compound	space group	case	method	result
rhombohedral La4N3	No. 166	-	r²SCAN+D4	theoretical density 6.50 g/cm3; decomposition energy (negative if stable) -8 meV/atom; D(EF) 0.36 per eV per atom
spinel MgRh2O4	No. 227	-	r²SCAN+rVV10	theoretical density 6.31 g/cm3; decomposition energy (negative if stable) 12 meV/atom; cohesive energy (E_coh) 5.08 eV/atom
orthorhombic TlCuThSe3	No. 63	-	r²SCAN	theoretical density 7.33 g/cm3; decomposition energy (negative if stable) -36 meV/atom; cohesive energy (E_coh) 4.49 eV/atom
hexagonal Sc5Te3	No. 193	-	r²SCAN	theoretical density 5.54 g/cm3; decomposition energy (negative if stable) 110 meV/atom; cohesive energy (E_coh) 4.29 eV/atom; D(EF) 0.55 per eV per atom
wakefieldite-(Nd) (neodymium orthovanadate)	-	-	r²SCAN	theoretical density 4.94 g/cm3
tetragonal Ca4Zr3TiV8O32	No. 121	non-spin-polarized	r²SCAN	theoretical density 3.91 g/cm3; cohesive energy (E_coh) 6.30 eV/atom
Y4AlSe3	I4/mmm	-	r²SCAN	theoretical density 5.17 g/cm3; decomposition energy (negative if stable) 10 meV/atom; D(EF) 0.25 per eV per atom
monoclinic WAg8Ge7Si8P24	No. 8	-	r²SCANh	theoretical density 4.36 g/cm3; decomposition energy (negative if stable) 73 meV/atom
Ca2Ni4Ge3P	P4mm	-	r²SCAN	theoretical density 5.93 g/cm3; decomposition energy (negative if stable) 1 meV/atom; cohesive energy (E_coh) 4.43 eV/atom; D(EF) 0.57 per eV per atom
monoclinic Ga2TeS2	No. 9	-	r²SCAN+rVV10	theoretical density 4.54 g/cm3; decomposition energy (negative if stable) 63 meV/atom; cohesive energy (E_coh) 3.57 eV/atom
DyFeBr	R-3m	-	r²SCAN	theoretical density 6.79 g/cm3; decomposition energy (negative if stable) 36 meV/atom; D(EF) 0.33 per eV per atom
CdGe2Te3	Immm	-	r²SCAN+rVV10	theoretical density 6.66 g/cm3; decomposition energy (negative if stable) 71 meV/atom; cohesive energy (E_coh) 2.97 eV/atom; D(EF) 0.09 per eV per atom
tetragonal Ca2HgZnTe4	No. 121	-	r²SCAN	theoretical density 4.71 g/cm3; decomposition energy (negative if stable) 205 meV/atom; cohesive energy (E_coh) 2.85 eV/atom
orthorhombic HoFe3Ge2	No. 62	-	r²SCAN	theoretical density 8.54 g/cm3; decomposition energy (negative if stable) 134 meV/atom; D(EF) 0.34 per eV per atom
cubic Hf6Cu7Zn16	No. 225	-	r²SCAN+rVV10	theoretical density 10.16 g/cm3; decomposition energy (negative if stable) -19 meV/atom; cohesive energy (E_coh) 3.55 eV/atom; D(EF) 0.45 per eV per atom
triclinic Ni16SnSi15O48	No. 1	-	r²SCAN+U	theoretical density 4.27 g/cm3; decomposition energy (negative if stable) 44 meV/atom